Calculated properties

rutile tin dioxide (P4_2/mnm, #136), complex formed by gallium incorporated on the tin sublattice and a hydrogen interstitial defect, global-minimum configuration found for each charge state / DD-r²SCAN (remark: not checked against measurements) / lowest eigenvalue of the elastic dipole tensor in charge state 0 (positive for lattice expansion) -9.2 eV / P2 (q = 0), elastic dipole tensor eigenvalue with P1 ≤ P2 ≤ P3 (positive for expansion) -7.0 eV / elastic dipole tensor, max. principal value (q = 0, > 0 for expansion) 4.3 eV
clean (100) surface of TiN, surface Ti atom (bonded to 5 N, and to N of the adsorbate; level with the adsorbate-free surface's top heavy atom; one of 3 alike) beside reacted Sn(NMe2)4 (split into C6H18N3Sn (on Ti) and C2H6N (on Ti)), 0.86 nm⁻² coverage / RPBE ΔSCF on r²SCAN+rVV10 geometries (remark: its lab check passed, but had no case like this; its calibration, in a metal, may not carry over; other products may be lower) / binding energy Eb of the titanium 2p3/2 level with respect to the Fermi energy after calibration to one experimental line 455.03 eV
hexagonal rhodium monotelluride (P6_3/mmc, #194) / r²SCAN + spin-orbit coupling (remark: not checked against measurements) / square of the intraband plasma energy along the a axis 24.9 eV² / c-axis Drude plasma energy squared 37.2 eV²
cubic indium phosphide (F-43m, #216), pure shear stress on the (110) plane in the [001] direction / HSE06 on r²SCAN geometries (remark: the same calculation in r2SCAN missed its lab check) / ideal shear strength (estimated at the r2SCAN peak strain) 12.3 GPa
single S impurity on a subsurface Co site 4.0 Å deep in ferromagnetic Co(0001) / rev-vdW-DF2 / height h of S above the top atoms of the bare surface -4.05 angstrom / S displacement from the ideal lattice site 0.08 angstrom / nearest-neighbor S–Co distance 2.40 angstrom / Bader charge on S -0.69 e / change in the slab's magnetic moment -1.6 μB / largest shift in a host atom's position 0.04 angstrom
O at an interstitial site in a-InGaZnO4, settles as a peroxide anion when the defect charge is 0, O coordination 1.84 Å (Ga) and 2.18 Å (In), partner O coordination 1.98 and 2.02 Å (both Zn) / HSE06 (remark: a learned potential made the glass; not checked against measurements, and a related check on crystals missed; a single hole may be bound too weakly; one site in one model) / transition level ε(0/-) measured down from the CBM 0.65 eV / transition level ε(-/2-) measured down from the CBM 1.34 eV / transition level ε(0/-) measured from the VBM 2.00 eV / transition level ε(-/2-) measured from the VBM 1.32 eV
transition state in the aqueous oxidation of the Ge-H bond of Ge(GeH3)2(OH)-H (a cluster model of germanium) by HO2⁻, 3 further explicit waters, etchant at 1 mol/L, one-step oxidation; at this point: Ge-O forms, H-O forms, Ge-H breaks, O-O breaks and 2 H transfers / B3LYP-D4/C-PCM / Ge–H_LG distance (LG: leaving group) 1.673 angstrom / magnitude of the imaginary vibrational frequency 792 cm⁻¹ / forming Ge–O bond distance 2.841 angstrom / forming bond–leaving group bond angle 14 deg
gas-phase reaction PtCpMe3 → PtCpMe2 + Me / a collision-limit estimate on CCSD(T)//PBE0-D3(BJ) (remark: not checked against measurements) / log10 k∞ (s⁻¹), upper bound, 200 °C -6.1 / log10 k∞ (s⁻¹), upper bound, 300 °C -1.8 / log10 k∞ (s⁻¹), upper bound, 400 °C 1.2
peroxide defect formed by hole self-trapping (charge state +2) in amorphous In-Ga-Zn-O (In:Ga:Zn = 3:1:1), on atoms at most a few Å from an O site at the VB maximum, starting bond distances to Zn/In/In = 1.96/1.99/2.23 Å, EC − EF = 0, ref. perfect film / HSE06 (relaxed in HSE06) (remark: a learned potential made the glass; not checked against measurements, and a related check on crystals missed; one site in one model) / formation energy of the defect in the +2 charge state 2.73 eV
monoclinic HfO2, space group P21/c, doped with scandium (18.8% of cation sites) and containing 4.69% compensating oxygen vacancies, fully relaxed, single Hf26Sc6O61 SQS / r²SCAN+rVV10 (remark: not checked against measurements) / shortest pseudocubic lattice parameter 5.120 angstrom / intermediate pseudocubic lattice constant 5.151 angstrom / pseudocubic long-axis length 5.260 angstrom
180° (110) wall between ferroelectric domains of Pca21 orthorhombic HfO2, a twin that exchanges a and b, by the operation (b,-a,-c) / r²SCAN+rVV10 (remark: not checked against measurements; the cell's two walls differ) / domain wall energy 572.3 mJ/m² / energy barrier for collective wall migration by one step (O remains in its cation tetrahedron) 132.1 mJ/m² / critical electric field for barrier-free sideways motion of the whole domain boundary at 0 K, with no O leaving its cation tetrahedron 13 MV/cm
fragmentation of an isolated SnF2(OH) molecule into SnF2⁻ and OH upon electron attachment / CCSD(T)//ωB97X-D3(BJ) (remark: not checked against measurements) / thermochemical reaction threshold ΔE(0 K) 0.53 eV